- tetragonal B2NP [I-42d], (001) in-plane biaxial strain of -3.6%: B3PW91 computed band gap Eg 3.34 eV
- monoclinic Ta2O5 (tantalum pentoxide) [C2/m]: r2SCAN meta-GGA lattice parameter along the a axis 8.446 angstrom, b-axis lattice constant 6.764 angstrom, cell parameter along the c axis 5.603 angstrom, average nearest-neighbor distance ⟨dNN⟩ 1.867 angstrom, lattice parameter β (conventional cell) 130.0 °
- orthorhombic BeZnTe2 [Pmc2_1]: PBEsol+D3(BJ) (remark: doubtful: it includes the strain energy of another functional's geometry) E_f -0.28 eV per atom
- monoclinic In3TeS2 [C2/m]: r2SCAN+D3(BJ) mean bond length at the Te site for 3-fold coordination 2.823 angstrom, mean bond length at the S site for 3-fold coordination 2.536 angstrom